Computed values

delta′-NbN (space group P63/mmc), started as NiAs type by PBE -> density of states within about 0.2 eV of the Fermi level 0.305 states/eV per atom, mean Fermi velocity 4.610 10⁵ m/s, energy relative to the P63/mmc structure -36.65 meV/atom
PbGeO2 (space group Cm), at 8 GPa by rev-vdW-DF2 -> lattice constant a 4.757 Å, lattice constant b 4.668 Å, lattice constant c 10.69 Å, density 8.733 g/cm³, mean distance to the nearest neighbour 2.012 Å, shortest distance from Ge to its first shell of neighbours 1.917 Å
α-B (space group R-3m), -1.6% biaxial strain in the (10-10) plane by r2SCAN -> electron effective mass 0.65 electron masses; vs experiment: unstrained B (β-rhombohedral, R-3m): electron mass = 4.5 m_e
Pb4SSeTe2 (space group Pmm2), -0.8% biaxial strain in the (001) plane by PBE -> longest distance from S to its first shell of neighbours 3.175 Å, strain normal to the (001) plane 0.600 %
vacancy-ordered double perovskite cesium hexachlorotitanate by PBEsol (remark: doubtful) -> lattice constant a 10.20 Å; vs experiment: a = 10.23 Å
ordered Sc$_{0.5}$Al$_{0.5}$N (space group P-3m1), +3.6% shear deformation between [1-100] and [0001] by PBEsol -> energy relative to the unstrained cell 6.455 meV/atom, shear stress 5.880 GPa
ordered Ta$_{0.5}$Nb$_{0.5}$As$_{0.25}$P$_{0.75}$ (space group C2), -3% strain applied along the [010] axis by PET-MAD-S 1.6 (machine-learned potential) -> volume 16.0 Å³ per atom
GeSi$_{2}$ (space group P-3m1) by GFN1-xTB (tight binding) -> electron effective mass 0.31 electron masses
ordered CuGa$_{0.5}$Al$_{0.5}$O$_{2}$ (space group P-3m1) by MACE-MPA-0+D3(BJ) (machine-learned potential) -> elastic constant C44 33.06 GPa, Poisson's ratio (Hill average) 0.324, longitudinal speed of sound in a polycrystal 6.663 km/s, transverse speed of sound in a polycrystal 3.403 km/s, elastic Debye temperature 516.9 K
AgPb$_{3}$ (space group I4/mmm) by PBEsol -> lattice constant a 4.724 Å, lattice constant c 9.532 Å, density 11.39 g/cm³, mean distance to the nearest neighbour 3.341 Å, shortest distance from Ag to its first shell of neighbours 3.341 Å, longest distance from Ag to its first shell of neighbours 3.355 Å
Zr4Co7Ge6 (space group Im-3m) by PBE+rVV10L -> density of states within about 0.4 eV of the Fermi level 0.545 states/eV per atom
Ge$_{2}$SiN$_{4}$ (space group Cc) by PBE -> lattice constant a 6.789 Å, lattice constant b 9.527 Å, lattice constant c 5.836 Å, density 4.955 g/cm³, mean distance to the nearest neighbour 1.794 Å, β of the conventional cell 125.4 °
Ca$_{3}$NiReSe$_{7}$ (space group I4mm), 3 GPa by PBE -> density of states within about 0.4 eV of the Fermi level 0.545 states/eV per atom
Sr2RhO2S2 (space group Imm2), +1% biaxial strain in the (001) plane by PBE -> density of states within about 0.2 eV of the Fermi level 0.494 states/eV per atom, spin polarisation near the Fermi level -53.77 %, largest spin moment on one atom 0.450 μB, energy relative to the unstrained cell 1.821 meV/atom, mean in-plane stress, positive in tension 1.540 GPa
HfSi$_{2}$C$_{2}$Sn (space group Imm2) by PBEsol -> formation energy -0.01 eV per atom
ice VIII (water), +3.6% shear deformation between [110] and [001] by SevenNet-0+D3(BJ) (machine-learned potential) -> energy relative to the unstrained cell 0.244 meV/atom, shear stress 0.371 GPa